| compound | space group | case | theory | ε⊥ (normal to the (0001) plane) [%] |
|---|---|---|---|---|
| Li₆TeO₆ | R-3, no. 148 | under biaxial strain of +3.6% in the (0001) plane | PBE | -2.908 |
| 2H β-GaSe | - | under biaxial strain of -1.2% in the (0001) plane | PBE+D3(BJ) | 0.640 |
| IrTe₂ | P-3m1, no. 164 | under biaxial strain of +3% in the (0001) plane | PBE+D3(BJ) | -2.961 |
| SnPtLu | P-62m, no. 189 | under biaxial strain of +2% in the (0001) plane | r2SCAN | -3.120 |
| Ti₄CN₃ | R-3m, no. 166 | under biaxial strain of -3% in the (0001) plane | PBEsol | 1.896 |
| Bi₃Sb | R3m, no. 160 | under biaxial strain of +1.5% in the (0001) plane | PBEsol | -1.741 |
| Ga₆N₃P₂As | P3m1, no. 156 | under biaxial strain of +2.4% in the (0001) plane | r2SCAN | -1.140 |
| YFe3 | R-3m | -1% biaxial strain in the (0001) plane | PBEsol | 0.715 |
| ReMoS₃Se | P3m1, no. 156 | under biaxial strain of -1.5% in the (0001) plane | PBE+D3(BJ) | 1.253 |
| AlTi₄N₃ | P6₃/mmc, no. 194 | under biaxial strain of +1.6% in the (0001) plane | PBEsol | -0.863 |
| Ge₅Si₂C | P3m1, no. 156 | under biaxial strain of -1% in the (0001) plane | LDA | 0.395 |
| Ga₃InTe₄ | P3m1, no. 156 | under biaxial strain of -1.6% in the (0001) plane | PBE+D3(BJ) | 1.111 |